Zn2PtPdLa (space group Imm2)
functional: r2SCAN
imaginary part of the interband dielectric function at 0.5 eV: 84
imaginary part of the interband dielectric function at 0.75 eV: 75
imaginary part of the interband dielectric function at 1 eV: 56
imaginary part of the interband dielectric function at 1.25 eV: 27
imaginary part of the interband dielectric function at 1.5 eV: 17
imaginary part of the interband dielectric function at 2 eV: 14

Sn2AgPt (space group P-3m1)
functional: r2SCAN
imaginary part of the interband dielectric function at 3 eV: 7.2
imaginary part of the interband dielectric function at 5 eV: 4.8

Al2ZnHf2 (space group C2/m)
functional: r2SCAN
imaginary part of the interband dielectric function at 3 eV: 13
imaginary part of the interband dielectric function at 5 eV: 13

Ni2AuSe3 (space group P-3m1)
functional: r2SCAN
imaginary part of the interband dielectric function at 3 eV: 11
imaginary part of the interband dielectric function at 5 eV: 5.6

YSc3Al4 (space group Pmma)
functional: r2SCAN
imaginary part of the interband dielectric function at 0.5 eV: 34
imaginary part of the interband dielectric function at 0.75 eV: 35
imaginary part of the interband dielectric function at 1 eV: 31
imaginary part of the interband dielectric function at 1.25 eV: 28
imaginary part of the interband dielectric function at 1.5 eV: 27
imaginary part of the interband dielectric function at 2 eV: 23

Ta2HfScC4 (space group P2/m)
functional: r2SCAN
imaginary part of the interband dielectric function at 0.5 eV: 7.7
imaginary part of the interband dielectric function at 0.75 eV: 8.2
imaginary part of the interband dielectric function at 1 eV: 7.1
imaginary part of the interband dielectric function at 1.25 eV: 6.6
imaginary part of the interband dielectric function at 1.5 eV: 6.7
imaginary part of the interband dielectric function at 2 eV: 10

NiAl5 (space group I4/mcm)
functional: r2SCAN
imaginary part of the interband dielectric function at 0.5 eV: 115
imaginary part of the interband dielectric function at 0.75 eV: 63
imaginary part of the interband dielectric function at 1 eV: 50
imaginary part of the interband dielectric function at 1.25 eV: 42
imaginary part of the interband dielectric function at 1.5 eV: 41
imaginary part of the interband dielectric function at 2 eV: 38

AuRhLa2 (space group R-3m)
functional: r2SCAN
imaginary part of the interband dielectric function at 0.5 eV: 49
imaginary part of the interband dielectric function at 0.75 eV: 19
imaginary part of the interband dielectric function at 1 eV: 18
imaginary part of the interband dielectric function at 1.25 eV: 27
imaginary part of the interband dielectric function at 1.5 eV: 30
imaginary part of the interband dielectric function at 2 eV: 19

AlZr2Si (space group Amm2)
functional: r2SCAN
imaginary part of the interband dielectric function at 0.5 eV: 31
imaginary part of the interband dielectric function at 0.75 eV: 22
imaginary part of the interband dielectric function at 1 eV: 18
imaginary part of the interband dielectric function at 1.25 eV: 19
imaginary part of the interband dielectric function at 1.5 eV: 21
imaginary part of the interband dielectric function at 2 eV: 17

Y2MgIr3Ga4 (space group P-4m2)
functional: r2SCAN
imaginary part of the interband dielectric function at 0.5 eV: 85
imaginary part of the interband dielectric function at 0.75 eV: 58
imaginary part of the interband dielectric function at 1 eV: 36
imaginary part of the interband dielectric function at 1.25 eV: 26
imaginary part of the interband dielectric function at 1.5 eV: 22
imaginary part of the interband dielectric function at 2 eV: 15

Pd8Ga2Sn (space group Immm)
functional: r2SCAN
imaginary part of the interband dielectric function at 0.5 eV: 46
imaginary part of the interband dielectric function at 0.75 eV: 34
imaginary part of the interband dielectric function at 1 eV: 33
imaginary part of the interband dielectric function at 1.25 eV: 32
imaginary part of the interband dielectric function at 1.5 eV: 25
imaginary part of the interband dielectric function at 2 eV: 21

Au3Cu4Pd2 (space group C2/m)
functional: r2SCAN
imaginary part of the interband dielectric function at 3 eV: 8.9
imaginary part of the interband dielectric function at 5 eV: 5.3